First-principles data

[HSEsol] Zn2Au2YCa (C2/m, No. 12): theoretical VBM–CBM gap = 0.00 eV
[SevenNet-0+D3(BJ) (machine-learned potential)] Al2Sc3YN6 (P2/m, No. 10): formation energy = -1.67 eV/atom
[PBEsol+SOC] MgAg2SiS3Se (Cm, No. 8): theoretical VBM–CBM gap = 1.14 eV
[DFT-HSE06] Zr2Nb2CoIrSi4 (C222) (remark: doubtful): average volume per atom = 16.3 Å³/atom